Computed values

LDA run on Si3C2 [Imm2, No. 44] finished: DOS near EF (about ±0.2 eV) = 0.137 states/eV per atom
LDA run on Pd2CoNiO4 [P2/m, No. 10], -3% strain applied along the [001] axis finished: DOS near EF (about ±0.2 eV) = 0.591 states/eV per atom, degree of spin polarisation around EF = 33.62 %, maximum atom-resolved spin moment = 0.434 Bohr magnetons